* one fluorine atom replacing a host atom in the outermost atomic plane of the stepped (10-15) face of ruthenium, F relaxes off the site: RPBE on rescaled rev-vdW-DF2 geometries (remark: the same calculation in rev-vdW-DF2 missed its lab check on pure metals) substitution energy of F for Ru (F referenced to gas-phase HF minus ½ H2, Ru to solid Ru) -0.10 eV, segregation energy relative to the equivalent site 3.9 Å below the surface (negative if this site is favored) -4.76 eV
* monoclinic hafnium oxide, N interstitial defect (N_i), net spin 0 μB at charge +1 and 1 μB at charge 0, in a metastable form at charge +1: r²SCAN (remark: a lower electronic state was found; from an extrapolated curve; such values missed their lab check) reorganization energy in charge state 0, from the optimized geometry of charge state +1 4.42 eV
* an O vacancy near the interface of monoclinic HfO2(001) on amorphous SiO2, 0.2 Å into the monoclinic HfO2 from interface 1, at a site bonded to 2 Hf + 1 Si: r²SCAN (remark: one site in one model; shallow levels aren't counted; the defect moves or rebonds away from this site) stable charge q for EF at the VBM of monoclinic HfO2 2 e, charge state of lowest formation energy, Fermi level at the CBM of monoclinic HfO2 -1 e
* SiH2Cl2 on a Si(100)-(2×1) slab whose dimers each hold one OH and one H, with all OH on the same side of the row, coverage 0.85 per nm², intact: r2SCAN+rVV10 shortest H···Cl hydrogen-bond distance (surface O-H donor) 2.33 Å, largest Si-Cl bond length change upon adsorption 0.025 Å, largest Si-H bond length change upon adsorption -0.006 Å
* amorphous In-Ga-Zn-O (In:Ga:Zn = 4:2:3), O atom (bonded to 2 In and 2 Zn; 2.80 Å from the defect) at an O vacancy (charge 0; the missing O was bonded to 1 In, 1 Ga and 1 Zn; nearest metals In at 1.4 Å, Zn at 1.9 Å, Zn at 2.7 Å, Ga at 3.1 Å and In at 3.4 Å): r²SCAN (remark: such values missed their lab check; a learned potential made the glass) ¹⁷O C_Q 2.38 MHz, asymmetry parameter of the nuclear quadrupole interaction 0.62
* Ti (P63/mmc), interstitial S at the prismatic ⟨a⟩ edge dislocation, Burgers vector 1/3⟨11-20⟩, line along [0001], glide plane (1-100), one defect per 9.2 Å of line: GGA-PBEsol shortest interatomic distance to S in the bulk crystal 2.28 Å, Löwdin charge of S in the bulk -0.06 e
* amorphous InGaZnO4 (a-InGaZnO4), O atom (bonded to 1 In and 3 Zn; 3.77 Å from the defect) at an O vacancy (charge 0; the missing O was bonded to 1 In and 3 Zn; nearest metals Zn at 1.6 Å, Zn at 1.8 Å, In at 1.9 Å, Zn at 2.5 Å and Ga at 3.3 Å): LAK on r2SCAN geometries (remark: such values missed their lab check; a learned potential made the glass) ¹⁷O C_Q -2.30 MHz
* amorphous SiO2 with 4.1 OH per 100 Å² of surface, reaction [C6H4N3]* + Ru(tmm)(CO)3 → [C6H4N3]Ru(tmm)(CO)2* + CO (Ru(tmm)(CO)3 = tricarbonyl(trimethylenemethane)ruthenium) at a full inhibitor layer of benzotriazole (bound by benzotriazole + OH* → C6H4N3* + H2O; 2.1 per nm²), 1.45 nm² cell, gas at 10 Pa: transition-state theory on ωB97M-V//r2SCAN+rVV10 (remark: not checked against measurements; from a constrained structure, not a true saddle; one patch of a glass that a learned potential made; the separated products may be too high; the slab has a lower form; the true top may be higher; with estimated vibrations) log₁₀ of the net reaction rate per surface site (s⁻¹) at 150 °C, side reactions ignored -4.8, log₁₀ of the net reaction rate per surface site (s⁻¹) at 250 °C, side reactions ignored -4.2, log₁₀ of the net reaction rate per surface site (s⁻¹) at 350 °C, side reactions ignored -3.8
* amorphous In-Ga-Zn oxide (In:Ga:Zn = 2:1:1), O atom (bonded to 1 In, 1 Ga and 1 Zn; 3.77 Å from the defect) at interstitial H (charge +1; as a hydroxyl; nearest metals Zn at 2.6 Å, In at 2.6 Å, In at 2.6 Å, Zn at 3.0 Å and Ga at 3.0 Å): HSE06 on r2SCAN geometries (remark: such values missed their lab check; a learned potential made the glass) ¹⁷O C_Q 5.30 MHz
* wurtzite zinc oxide: GGA-PBEsol nearest-neighbor Zn–O distance (4 O atoms) 1.97 Å, radial force constant kr between Zn and each of its 4 nearest O neighbours 5.6 eV/Å²
* bulk LaF3 (P-3c1), etch reaction LaF3(s) + 3 HNMe2(g) → La(NMe2)3(g) + 3 HF(g): r2SCAN+rVV10 net reaction energy per atom removed 9.14 eV
* gas-phase reaction PtMe2(cod) → PtMe(cod) + Me, cod: 1,5-cyclooctadiene: a collision-limit estimate on r2SCAN-D4//PBE0-D3(BJ) (remark: not checked against measurements) upper-bound log10 k(p→∞) at 200 °C, with k in s⁻¹ -11.6, upper-bound log10 k(p→∞) at 300 °C, with k in s⁻¹ -6.3, upper-bound log10 k(p→∞) at 400 °C, with k in s⁻¹ -2.5
* interstitial hydrogen in amorphous indium tungsten oxide (In:W = 14:1), charge -1, as a hydroxyl whose O is bonded to In at 2.10 Å, In at 2.16 Å, with the next O 2.18 Å from H: r²SCAN (remark: a learned potential made the glass; this method's wavenumbers just missed their lab check) harmonic vibrational frequency of the O-H stretch 3578 cm-1, interatomic distance of the O–H bond 0.974 Å, Bader charge of H 0.60 e
* gaseous Mn(CO)3⁻, triplet, anion of: tricarbonylmanganese: ωB97X-D3(BJ) (remark: a ground state's spin is unsure) minimum Mn–C distance between central atom and ligand 1.833 Å, longest Mn–C distance from the central atom to a ligand 1.838 Å, minimum C-Mn-C angle 91 degrees, widest C–Mn–C angle 178 degrees
* sulfur on Al sites in the Al3Sc(111) / N-terminated TiN(111) coincidence interface, one solute atom per 0.87 nm², matched at 1:4 surface cells, rotated by 0°, TiN strained by -3.4% and -3.4%: RPBE (remark: the same calculation in r2SCAN missed its lab check; an idealized interface, with no sites tried inside the TiN; the conductor would break within itself first) Rice-Wang change in work of separation per solute atom, solute on the Al3Sc fracture surface (negative if embrittling) -1.26 eV
* wurtzite gallium nitride (P6_3mc), substitutional P impurity at the N site (P_N), neutral, averaged over directions: r2SCAN + T-matrix and Boltzmann transport (remark: this method missed its lab check) κL at 300 K with 1 × 10¹⁷ defects/cm³ 240 W/(m K), κ_lat(300 K) at a defect concentration of 1×10¹⁸ cm⁻³ 239 W/(m K), κL at 300 K with 1 × 10¹⁹ defects/cm³ 226 W/(m K), lattice thermal conductivity at 300 K for a defect concentration of 1 × 10²⁰ cm⁻³ 164 W/(m K), phonon heat conductivity for 1 × 10²¹ defects per cubic centimeter at 300 K 79.9 W/(m K)
* gas-phase reaction Rh2Cl2(CO)4 → 2 RhCl(CO)2: r2SCAN-D4//PBE0-D3(BJ) (remark: not checked against measurements) ΔH_diss(298 K) 229.4 kJ/mol
* clean W(110) surface, reaction [C2H3O2]* + MoCp2H2 → H* + [C2H3O2]MoH(C5H5)2* (MoCp2H2 = bis(cyclopentadienyl)dihydridomolybdenum) at a full inhibitor layer of acetic acid (bound by AcOH → C2H3O2* + ½ H2; 7.4 per nm²), 1.48 nm² cell, gas at 10 Pa: transition-state theory on rev-vdW-DF2//r2SCAN+rVV10 (remark: not checked against measurements; from a constrained structure, not a true saddle; the final products' energy is unknown; with estimated vibrations) log₁₀ of the net reaction rate per surface site (s⁻¹) at 150 °C, side reactions ignored -105.1, log₁₀ of the net reaction rate per surface site (s⁻¹) at 250 °C, side reactions ignored -85.2, log₁₀ of the net reaction rate per surface site (s⁻¹) at 350 °C, side reactions ignored -71.6
* diffusion of the Si vacancy along the coincidence interface of tetragonal MoSi2(110) with β-Si3N4(0001), matched at 3:1 surface cells, rotated by 29.9°, Si3N4 strained by 3.1% and 2.8%: RPBE (remark: the same calculation in r2SCAN missed its lab check; an idealized interface) segregation energy of the defect from the MoSi2 lattice interior (negative = trapped at the boundary) -0.53 eV
* V_N defect in the interface region of Si3N4 on Si(001), 0.1 Å into the Si from interface 1, total charge +2, reaction: H in the N vacancy → the vacancy + H on a nearby anion: HSE (remark: one path at one site in one model; the products have a lower arrangement; not checked against measurements) backward barrier 1.32 eV, reaction energy 1.08 eV
* polar orthorhombic (Pca21) HfO2 with Sr on 3.12% of the cation sites and compensating vacancies on 1.56% of the O sites, (111) film at +1% biaxial strain, one quasi-random Hf31SrO63 cell, single domain, axis 1 the long one and 3 along the polarization as counted from fluorite: r2SCAN+rVV10 (remark: not checked against measurements) clamped-film piezoelectric coefficient d33,f along the film normal -1.81 pm/V
* substitutional C on the Ti site 4.5 Å below the Si-terminated C49-TiSi2(021) surface, axes a < c < b, C relaxes off the site: BEEF-vdW on rescaled rev-vdW-DF2 geometries (remark: the same calculation in rev-vdW-DF2 missed its lab check on pure metals; the real surface would probably be partly covered by its own adatoms) substitution energy E_subst with CH4 gas minus 2 H2 as the C source and solid Ti as the Ti sink 5.69 eV
* SiI transfer from adsorbed cyclo[CH(SiI)CHCHCHCH] to the Si-terminated (011) surface of MnP-type RhSi (indexed with b < a < c) to leave adsorbed Cp: harmonic transition-state theory on optB88-vdW//rev-vdW-DF2 (remark: the same calculation in rev-vdW-DF2 missed its lab check on barriers; further bonds break past the saddle) lg(k_fwd/s⁻¹) at 200 °C 6.1, lg(k_fwd/s⁻¹) at 300 °C 7.4, lg(k_fwd/s⁻¹) at 400 °C 8.3, log10 of the reverse rate coefficient in s⁻¹ per surface site at 300 °C, for unit coverages of the reacting species 10.8
* amorphous In2O3 (a-In2O3), O atom (neighbours In at 2.09 Å (which has 6 O), In at 2.14 Å (5 O), In at 2.17 Å (6 O), In at 2.20 Å (5 O); 3.01 Å from the defect) at an O vacancy (charge 0; the missing O was bonded to 4 In; nearest metals In at 1.6 Å, In at 1.8 Å, In at 2.2 Å, In at 2.5 Å and In at 3.6 Å), 1 eV broadening, energy scale calibrated to ZnO's measured peak: r2SCAN with a full core hole (remark: such values missed their lab check; a learned potential made the glass) O K-edge onset energy (σ = 0.25 Mb) 531.53 eV, E_centroid (O K-edge XAS, 528–548 eV) 538.59 eV, 1st peak energy in O K-XANES (of 3 peaks) 533.6 eV, O K-edge NEXAFS peak energy (2nd peak out of 3) 538.5 eV, energy position of peak 3 of 3 in the O K-edge absorption spectrum 545.7 eV
* the gas-phase reaction HfCl3(OiPr) → HfCl2(OiPr) + Cl: CCSD(T)//PBE0-D3(BJ) (remark: not checked against measurements) bond dissociation enthalpy at 298 K 509.3 kJ/mol
* organosilicate glass (SiCOH) with one methyl group to three Si (modelled as Si30C10O55H30), one Ne atom, at one cell's bottleneck, centred 2.1 Å from the nearest atom of the undisturbed glass, closest contact Ne to H 2.25 Å, at the transition state: r2SCAN+rVV10 (remark: the glass is a bond-switching model) ω_harm of the guest (highest mode, fixed host) 200 cm-1, guest harm. vib. freq. (2nd highest, glass fixed) 120 cm-1
* Mg_Mo in free-standing monolayer 2H-MoTe2: rev-vdW-DF2 (remark: not checked against measurements) E^f[D^0] with hcp Mg and bcc Mo as reservoirs 2.21 eV
* gas-phase dissociative electron attachment e⁻ + SiMe(NH2) → Si(NH2)⁻ + CH3: CCSD(T)//ωB97X-D3(BJ) (remark: not checked against measurements; a ground state's spin is unsure) thermodynamic threshold (T = 0 K) 3.06 eV
* substrate-free (100) film of beta-Ga2O3 (C2/m) made up of 6 cationic layers, indexed on a 12.2 × 3.0 × 5.8 Å cell, 2×1 cell, with 4 H2O taken up on each face per 35 Å² cell: one-shot HSE06 on r2SCAN+rVV10 orbitals and geometries (remark: not checked against measurements; some molecules are loosely bound and turn easily; sensitive to the arrangement of H; the k-mesh can miss a band edge) VBM depth below the mean vacuum level of the two faces 7.58 eV, electron affinity χ (two-surface average) 3.25 eV, calculated VBM–CBM gap (counting any surface states) 4.32 eV
* intermediate complex in the ligand exchange ScCl3 + BH3 → ScHCl2 + BH2Cl in the gas phase, singlet, with both the old and the new bonds: ωB97X-D3(BJ) scandium–chlorine distance for the bond that the reaction cleaves 2.43 Å, Mayer bond order for the scandium–chlorine bond that undergoes cleavage in the reaction 0.60, boron–hydrogen distance for the bond that the reaction cleaves 1.24 Å, Mayer bond order for the boron–hydrogen bond that undergoes cleavage in the reaction 0.78, scandium–hydrogen distance for the bond that the reaction forms 2.15 Å, MBO(Sc–H) for the bond formed during the reaction 0.20
* NH2- and NH-covered beta-phase Si3N4(0001) (6.0 and 6.0 per nm², respectively), O atom (bonded to C; accepting an H bond from N, accepting an H bond from O) of intact adsorbed hexafluoroacetylacetone (enol), coverage 0.67 per nm²: r2SCAN ΔSCF on r2SCAN+rVV10 geometries (remark: its lab check passed, but had no case like this; at best metastable, as a reacted form is lower) O 1s XPS peak position on a binding-energy scale zeroed at the adsorbate-free surface's vacuum level and calibrated with one measured line 534.52 eV
* near-interface Si dangling bond with three O back-bonds at SiO2/Si-strained Si0.5Ge0.5(001), 3.6 Å into the amorphous SiO2 from interface 2, total charge 0, reaction: Si• + H2O → Si-OH + H: HSE (remark: one path at one site in one model; an end point may not be fully relaxed; the path dips below its start; not checked against measurements) IS energy referenced to the separated reactants, neutral dangling bond and gas-phase H2O -0.19 eV